Simulation summary

amorphous In-Zn-O with In:Zn = 5:1, In atom (bonded to 6 O at 2.09 to 2.34 Å), defect-free quenched configuration #1 by r²SCAN with semicore states (remark: such values missed their lab check, which had only other elements; a learned potential made the glass) => indium-115 quadrupolar coupling C_Q -154 MHz
amorphous In-Zn-O with In:Zn = 1:3, In atom (with a share of the trapped electrons; neighbours O at 2.12, 2.14, 2.23 and 2.27 Å; nearest metal Zn at 2.65 Å; 2.04 Å from the defect) at an O vacancy holding one H (charge -1; as H on metal; the missing O was bonded to 1 In and 3 Zn; nearest metals Zn at 1.5 Å, Zn at 1.8 Å, In at 2.0 Å, Zn at 2.5 Å and Zn at 3.1 Å) by HSE06 on r²SCAN geometries (remark: such values missed their lab check, which had only other elements; a learned potential made the glass; it may ionize in a larger cell; metals trap two of the electrons, and in HSE06 such forms are almost never as stable as charge +1) => indium-115 quadrupolar coupling C_Q -213 MHz, quadrupolar asymmetry parameter ηQ 0.70
a-InGaZnO (In:Ga:Zn = 5:1:3), In atom (bonded to 6 O; 2.71 Å from the defect) at interstitial H (charge +1; as a hydroxyl; nearest metals In at 2.5 Å, In at 2.6 Å, In at 2.7 Å, In at 2.7 Å and In at 3.0 Å) by r²SCAN (remark: such values missed their lab check, which had only other elements; a learned potential made the glass) => indium-115 quadrupolar coupling C_Q -270 MHz, quadrupolar asymmetry parameter ηQ 0.35
underdense amorphous InGaZnO4 of density 5.53 g/cm³, In atom (bonded to 5 O at 2.04 to 2.34 Å), defect-free quenched configuration #2 by r²SCAN with semicore states (remark: such values missed their lab check, which had only other elements; a learned potential made the glass; the sign means little, as η is near 1) => indium-115 quadrupolar coupling C_Q 292 MHz
amorphous In-Ga-Zn oxide (In:Ga:Zn = 5:1:6), In atom (bonded to 5 O; 3.27 Å from the defect) at interstitial H (charge -1; as H on metal; nearest metals Zn at 1.6 Å, In at 2.0 Å, Zn at 3.0 Å, Ga at 3.1 Å and Zn at 3.2 Å) by LAK on r²SCAN geometries (remark: such values missed their lab check, which had only other elements; a learned potential made the glass; usually not the lowest form at this charge) => indium-115 quadrupolar coupling C_Q 339 MHz
amorphous In-Zn-O with In:Zn = 2:1, In atom (bonded to 5 O; 3.04 Å from the defect) at interstitial H (charge +1; as a hydroxyl; nearest metals In at 2.6 Å, In at 2.6 Å, Zn at 2.7 Å, Zn at 2.8 Å and Zn at 3.0 Å) by HSE06 on r²SCAN geometries (remark: such values missed their lab check, which had only other elements; a learned potential made the glass; includes a lasting rearrangement of the glass) => indium-115 quadrupolar coupling C_Q -420 MHz
amorphous In-Ga-O with In:Ga = 3:1, In atom (bonded to 6 O; 3.25 Å from the defect) at an O vacancy holding two H (charge +2; as one H on metal and a hydroxyl; the missing O was bonded to 3 In; nearest metals In at 1.8 Å, In at 2.2 Å, In at 2.3 Å, In at 3.7 Å and In at 3.7 Å) by HSE06 on r²SCAN geometries (remark: such values missed their lab check, which had only other elements; a learned potential made the glass) => indium-115 quadrupolar coupling C_Q 150 MHz
a-InGaZnO (In:Ga:Zn = 4:2:3), In atom (bonded to 5 O; 3.67 Å from the defect) at interstitial H (charge -1; as a hydroxyl; nearest metals In at 2.4 Å, In at 2.5 Å, Ga at 2.9 Å, Ga at 2.9 Å and In at 3.1 Å) by HSE06 on r²SCAN geometries (remark: such values missed their lab check, which had only other elements; a learned potential made the glass; it may ionize in a larger cell; metals trap two of the electrons, and in HSE06 such forms are almost never as stable as charge +1; includes a lasting rearrangement of the glass) => indium-115 quadrupolar coupling C_Q 120 MHz
a-InGaZnO (In:Ga:Zn = 4:1:1), In atom (bonded to 6 O at 2.15 to 2.27 Å), defect-free quenched configuration #3 by LAK on r²SCAN geometries (remark: such values missed their lab check, which had only other elements; a learned potential made the glass) => indium-115 quadrupolar coupling C_Q 159 MHz
a-InGaZnO (In:Ga:Zn = 3:1:2), In atom (bonded to 5 O at 2.04 to 2.34 Å), defect-free quenched configuration #7 by r²SCAN with semicore states (remark: such values missed their lab check, which had only other elements; a learned potential made the glass) => indium-115 quadrupolar coupling C_Q -398 MHz
a-InGaZnO (In:Ga:Zn = 3:2:1), In atom (bonded to 6 O at 2.06 to 2.41 Å) (the higher in coupling of 2 such), defect-free quenched configuration #2 by LAK on r²SCAN geometries (remark: such values missed their lab check, which had only other elements; a learned potential made the glass) => indium-115 quadrupolar coupling C_Q 268 MHz
amorphous-phase In2O3, In atom (bonded to 5 O at 2.09 to 2.41 Å), defect-free quenched configuration #2 by r²SCAN (remark: such values missed their lab check, which had only other elements; a learned potential made the glass; the sign means little, as η is near 1) => indium-115 quadrupolar coupling C_Q 158 MHz, quadrupolar asymmetry parameter ηQ 0.92
a-InGaZnO (In:Ga:Zn = 1:1:4), In atom (bonded to 6 O; to 5 O without the defect; 2.52 Å from the defect) at interstitial H (charge -1; as a hydroxyl; nearest metals Ga at 2.5 Å, In at 2.5 Å, In at 2.6 Å, In at 2.7 Å and Zn at 2.8 Å) by r²SCAN (remark: such values missed their lab check, which had only other elements; a learned potential made the glass; it may ionize in a larger cell; metals trap two of the electrons, and in HSE06 such forms are almost never as stable as charge +1; includes a lasting rearrangement of the glass) => indium-115 quadrupolar coupling C_Q -193 MHz, quadrupolar asymmetry parameter ηQ 0.74
a-InGaZnO (In:Ga:Zn = 1:3:6), In atom (bonded to 5 O; 2.79 Å from the defect) at interstitial H (charge +1; as a hydroxyl; nearest metals Zn at 2.5 Å, In at 2.5 Å, Zn at 2.8 Å, In at 2.8 Å and Zn at 2.8 Å) by r²SCAN (remark: such values missed their lab check, which had only other elements; a learned potential made the glass) => indium-115 quadrupolar coupling C_Q 135 MHz, quadrupolar asymmetry parameter ηQ 0.15
amorphous In-Ga-Zn oxide (In:Ga:Zn = 2:3:1), In atom (bonded to 4 O; 3.73 Å from the defect) at interstitial H (charge +1; as a hydroxyl; nearest metals Ga at 2.4 Å, In at 2.6 Å, In at 2.9 Å, Zn at 3.0 Å and Ga at 3.1 Å) by LAK on r²SCAN geometries (remark: such values missed their lab check, which had only other elements; a learned potential made the glass; includes a lasting rearrangement of the glass) => indium-115 quadrupolar coupling C_Q -174 MHz
amorphous In-Zn-O with In:Zn = 1:1, In atom (bonded to 6 O; 3.43 Å from the defect) at interstitial H (charge -1; as H on metal; nearest metals Zn at 1.7 Å, In at 1.8 Å, Zn at 2.5 Å, In at 2.8 Å and Zn at 3.3 Å) by HSE06 on r²SCAN geometries (remark: such values missed their lab check, which had only other elements; a learned potential made the glass; usually not the lowest form at this charge) => indium-115 quadrupolar coupling C_Q -115 MHz
a-InGaZnO (In:Ga:Zn = 1:3:2), In atom (with a share of the trapped electrons; neighbours O at 2.28, 2.31, 2.48 and 2.55 Å; nearest metal Zn at 3.18 Å; 3.47 Å from the defect) at interstitial H (charge -1; as a hydroxyl; nearest metals Zn at 2.2 Å, Ga at 2.5 Å, Ga at 2.7 Å, In at 2.8 Å and Ga at 3.0 Å) by HSE06 on r²SCAN geometries (remark: such values missed their lab check, which had only other elements; a learned potential made the glass; it may ionize in a larger cell; metals trap two of the electrons, and in HSE06 such forms are almost never as stable as charge +1; includes a lasting rearrangement of the glass) => indium-115 quadrupolar coupling C_Q -237 MHz, quadrupolar asymmetry parameter ηQ 0.80
a-InGaZnO (In:Ga:Zn = 1:1:2), In atom (bonded to 6 O at 2.10 to 2.31 Å), defect-free quenched configuration #6 by r²SCAN with semicore states (remark: such values missed their lab check, which had only other elements; a learned potential made the glass) => indium-115 quadrupolar coupling C_Q 344 MHz
a-InGaZnO (In:Ga:Zn = 2:1:1), In atom (bonded to 5 O; 2.64 Å from the defect) at an O vacancy (charge +2; the missing O was bonded to 4 In; nearest metals In at 2.1 Å, In at 2.2 Å, In at 2.6 Å, In at 2.9 Å and In at 3.5 Å) by LAK on r²SCAN geometries (remark: such values missed their lab check, which had only other elements; a learned potential made the glass) => indium-115 quadrupolar coupling C_Q -239 MHz
amorphous In-Ga-Zn oxide (In:Ga:Zn = 2:1:3), In atom (bonded to 6 O at 2.09 to 2.39 Å), defect-free, quenched sample 1 by r²SCAN with semicore states (remark: such values missed their lab check, which had only other elements; a learned potential made the glass) => indium-115 quadrupolar coupling C_Q 127 MHz
a-InGaZnO (In:Ga:Zn = 3:1:1), In atom (bonded to 6 O at 2.06 to 2.40 Å), defect-free quenched configuration #3 by r²SCAN with semicore states (remark: such values missed their lab check, which had only other elements; a learned potential made the glass) => indium-115 quadrupolar coupling C_Q -259 MHz
amorphous In-Ga-O with In:Ga = 2:1, In atom (bonded to 6 O; 3.49 Å from the defect) at interstitial H (charge +1; as a hydroxyl; nearest metals Ga at 2.5 Å, Ga at 2.6 Å, Ga at 2.6 Å, In at 2.8 Å and In at 2.9 Å) by HSE06 on r²SCAN geometries (remark: such values missed their lab check, which had only other elements; a learned potential made the glass) => indium-115 quadrupolar coupling C_Q -164 MHz
a-InGaZnO (In:Ga:Zn = 10:1:1), In atom (bonded to 6 O; 2.54 Å from the defect) at interstitial H (charge +1; as a hydroxyl; nearest metals In at 2.5 Å, In at 2.6 Å, In at 2.6 Å, In at 2.9 Å and In at 3.1 Å) by r²SCAN (remark: such values missed their lab check, which had only other elements; a learned potential made the glass) => indium-115 quadrupolar coupling C_Q -159 MHz, quadrupolar asymmetry parameter ηQ 0.80
amorphous In-Zn-O with In:Zn = 1:2, In atom (neighbours O at 2.04, 2.08, 2.19, 2.19 and 2.24 Å; nearest metal Zn at 3.03 Å; 2.77 Å from the defect) at interstitial H (charge +1; as a hydroxyl; nearest metals Zn at 2.5 Å, In at 2.5 Å, In at 2.7 Å, In at 2.7 Å and In at 2.8 Å) by LAK on r²SCAN geometries (remark: such values missed their lab check, which had only other elements; a learned potential made the glass) => indium-115 quadrupolar coupling C_Q -274 MHz, quadrupolar asymmetry parameter ηQ 0.73
a-InGaZnO (In:Ga:Zn = 2:2:1), In atom (bonded to 6 O; 2.75 Å from the defect) at interstitial H (charge +1; as a hydroxyl; nearest metals Zn at 2.3 Å, In at 2.5 Å, Zn at 2.6 Å, In at 2.6 Å and In at 2.8 Å) by LAK on r²SCAN geometries (remark: such values missed their lab check, which had only other elements; a learned potential made the glass) => indium-115 quadrupolar coupling C_Q -187 MHz
amorphous In-Ga-O with In:Ga = 1:1, In atom (bonded to 6 O at 2.12 to 2.55 Å), defect-free quenched configuration #1 by r²SCAN (remark: such values missed their lab check, which had only other elements; a learned potential made the glass) => indium-115 quadrupolar coupling C_Q -200 MHz, quadrupolar asymmetry parameter ηQ 0.34